First-principles data

AuAg2MnS4 [I-42m] | LDA+SOC | electronic DOS in a window of about ±0.2 eV centered on the Fermi energy: 0.483 states/eV per atom | maximum local spin moment: 2.256 μB | maximum magnitude of the site-projected orbital moment: 0.055 μB
Al2GaYN4 [Pmm2], uniaxially strained by +2.4% along [010] | MACE-MPA-0+D3(BJ) (machine-learned potential) | energy relative to the unstrained structure: 2.586 meV per atom | longitudinal stress in uniaxial tension (+) or compression (−): 2.591 GPa